DFT results

| Compound | System | Method | Remark | Shortest adsorbate–surface Cl–Mo distance [Å] | Longest Cl–Mo bond length to the surface [Å] | Height above the topmost non-hydrogen atom of the adsorbate-free surface [Å] |
|---|---|---|---|---|---|---|
| pristine molybdenum (110) substrate | Cl atom (bonded to 3 Mo of the surface) of reacted HfCp2Cl2 (split into C10H9ClHf (on Mo), H (on Mo) and Cl (on Mo)), adsorption density 0.89 nm⁻² | r²SCAN+rVV10 | other products may be lower | 2.50 | 2.63 | 2.0 |